| crystal | symmetry | case | method | density of states N(E) averaged over approximately E$_F$ ± 0.4 eV [states/eV per atom] |
|---|---|---|---|---|
| trigonal LaGa$_2$Si$_2$ | P-3m1, trigonal | $\mathrm{Sb_{Si}}$, 1 of 18 replaced | HSE06 | 0.313 |